Computed values

Calculations on ZnNiSi2O6 (C2/c) with PET-OMat-S (machine-learned potential) yield a bulk elastic modulus of 91 GPa.